DFT results

formula	space group	method	net magnetic moment μ [Bohr magnetons per atom]
FeCoPd₄	C2/m	r2SCAN	1.09